Simulation summary

SrAg4 (I4/mmm) (+1.6% biaxial strain in the (100) plane) was studied in TPSS, where its density of states within about 0.2 eV of the Fermi level equals 0.374 states/eV per atom.
monoclinic HfTaSnS6 (Cm) was studied in rev-vdW-DF2, where its density of states within about 0.2 eV of the Fermi level equals 0.238 states/eV per atom.
hexagonal YNi2Ga (P63/mmc) was studied in LAK, where its density of states within about 0.2 eV of the Fermi level equals 0.560 states/eV per atom.
Within DFT (LDA), cubic Ta2MoOs (Fm-3m) (in the Ta2MoFe lattice) is found to have a density of states within about 0.2 eV of the Fermi level of 0.305 states/eV per atom and a mean Fermi velocity of 5.162 10⁵ m/s.
Within GAM, monoclinic Sc2Au2Zn3 (C2/m) is found to have a density of states within about 0.2 eV of the Fermi level of 0.567 states/eV per atom.
Within TPSS, hexagonal FeCoPb (P63/mmc) is found to have a density of states within about 0.2 eV of the Fermi level of 1.006 states/eV per atom, a spin polarisation near the Fermi level of -63.01 % and a largest spin moment on one atom of 2.799 μB.
Within DFT (r2SCAN), orthorhombic Ge7C (Pmm2) (biaxially strained by +3% in the (010) plane) is found to have a density of states within about 0.2 eV of the Fermi level of 0.067 states/eV per atom, an energy relative to the unstrained cell of 19.42 meV/atom and a mean in-plane stress, positive in tension of 5.093 GPa.
tetragonal InPd6Te (P4/mmm) (+1% uniaxial strain parallel to [110]) was studied in optB88-vdW, where its density of states within about 0.2 eV of the Fermi level equals 0.613 states/eV per atom, its energy relative to the unstrained cell equals 0.482 meV/atom and its uniaxial stress, positive in tension equals 0.948 GPa.